Computed values

We ran PBE+D3(BJ) on VPtTe4 [C2/m] (-0.75% uniaxial strain along [001]) and found that its longest center-to-vertex distance in the Te coordination polyhedron is 2.713 Å and its mean transverse strain ε_trans is 0.303 %.